Simulation summary

DFT-r2SCAN gives BiSrBa$_{2}$O$_{6}$ [R$\bar{3}$, No. 148] a net moment of 0.1 μB/atom.

DFT-r2SCAN predicts that Co2Ni2Pt [C2/m] has a net moment of 1.1 μB/atom.

DFT-r2SCAN gives Pd$_{5}$Mn$_{2}$Si [Pbam, No. 55] a net moment of 0.0 μB/atom.

r2SCAN+U predicts that MnCaAs$_{2}$O$_{7}$ [P2$_{1}$/c, No. 14] has a net moment of 0.0 μB/atom.

DFT-r2SCAN predicts that PtPd$_{8}$Fe$_{2}$ [C2/m, No. 12] has a net moment of 0.9 μB/atom.

DFT-r2SCAN predicts that FeTi$_{6}$Si$_{2}$ [P$\bar{6}$2m, No. 189] has a net moment of 0.0 μB/atom.

r2SCAN+U predicts that Pu$_{3}$CdTl$_{4}$O$_{12}$ [Im$\bar{3}$m, No. 229] has a net moment of 0.3 μB/atom.

DFT-r2SCAN predicts that CuAm$_{2}$S$_{2}$O$_{14}$Te$_{2}$ [P$\bar{1}$, No. 2] has a net moment of 0.5 μB/atom.

DFT-r2SCAN gives Cr$_{3}$Hf$_{2}$Si [P6$_{3}$/mmc, No. 194] a net moment of 0.0 μB/atom.

DFT-r2SCAN gives CoMn$_{3}$ [Cmcm, No. 63] a net moment of 1.1 μB/atom.

DFT-r2SCAN predicts that Sn$_{4}$Ni$_{2}$Co [R$\bar{3}$m, No. 166] has a net moment of 0.0 μB/atom.

DFT-r2SCAN predicts that Fe2Rh3Pt3 [Pmmm] has a net moment of 1.1 μB/atom.